Computed values

SevenNet-l3i5 (machine-learned potential) gives TiMoCu (space group P4/nmm) a G_VRH of 41.70 GPa, a modulus of elasticity (Hill average) of 114.1 GPa, a stiffness matrix element C11 of 175.0 GPa, a stiffness matrix element C12 of 125.4 GPa, a stiffness matrix element C13 of 122.3 GPa and a stiffness matrix element C33 of 212.0 GPa. MACE-MPA-0 (machine-learned potential) gives Pd4Ag2ZnHg (space group Pmmm) (3 + 3 superlattice) a G_VRH of 35.20 GPa, a modulus of elasticity (Hill average) of 95.91 GPa, a polycrystalline Poisson's ratio ν (Hill average) of 0.362, a vL (polycrystal) of 3.786 km/s, a S-wave velocity of the polycrystalline material of 1.758 km/s and a Debye temperature from elastic wave velocities of 231.4 K. MACE-MPA-0 (machine-learned potential) predicts that CeAuSi (space group P63mc) has a G_VRH of 41.08 GPa, a modulus of elasticity (Hill average) of 103.8 GPa, a stiffness matrix element C11 of 154.0 GPa, a stiffness matrix element C12 of 53.93 GPa, a stiffness matrix element C13 of 47.91 GPa and a stiffness matrix element C33 of 83.66 GPa. EAM (force field) gives Co2Ni3Pt3Al4 (space group Pm) (1 + 1 superlattice) (remark: doubtful: it relaxed to a cell whose proportions differ from the given one's by over 8%) a G_VRH of 47.64 GPa, a modulus of elasticity (Hill average) of 128.9 GPa, a polycrystalline Poisson's ratio ν (Hill average) of 0.353, a vL (polycrystal) of 4.548 km/s, a S-wave velocity of the polycrystalline material of 2.166 km/s and a Debye temperature from elastic wave velocities of 305.0 K.